InGaZnO<sub>4</sub> in the amorphous phase, Zn atom (bonded to 5 O; 3.81 Å from the defect) at an O vacancy (charge +2; the missing O was bonded to 1 Ga and 2 Zn; nearest metals Zn at 2.0 Å, Zn at 2.0 Å, Ga at 2.6 Å, Ga at 2.9 Å and In at 3.7 Å) / r²SCAN (remark: such values missed their lab check; a learned potential made the glass; includes a lasting rearrangement of the glass) / quadrupole coupling C_Q of ⁶⁷Zn -25.1 MHz / field-gradient asymmetry η 0.54
amorphous multicomponent oxide with In, Ga and Zn cations in a mole ratio of 1:1:2, Zn atom (neighbours O at 1.80, 1.87 and 2.01 Å; nearest metal In at 2.81 Å; 2.45 Å from the defect) at an O vacancy (charge +2; the missing O was bonded to 3 In and 1 Zn; nearest metals In at 2.1 Å, In at 2.2 Å, Zn at 2.4 Å, In at 2.8 Å and Zn at 3.5 Å) / r²SCAN (remark: such values missed their lab check; a learned potential made the glass; includes a lasting rearrangement of the glass) / quadrupole coupling C_Q of ⁶⁷Zn 49.6 MHz / field-gradient asymmetry η 0.76